Simulation summary

AlVRh2 in Fm-3m, No. 225 | MVS | magnetic moment: 0.5 μB per atom
Nb2TiSi2 in P4/mbm, No. 127, under biaxial strain of -0.75% in the (001) plane | DFT-r2SCAN | length of lattice vector a: 6.616 angstrom | c-axis length: 3.510 angstrom | crystallographic density Dx: 6.265 g/cc | average distance from each atom to its closest neighbor: 2.501 angstrom | minimum first-shell distance around Nb: 2.568 angstrom | distance from niobium to the furthest atom in its first coordination sphere: 2.665 angstrom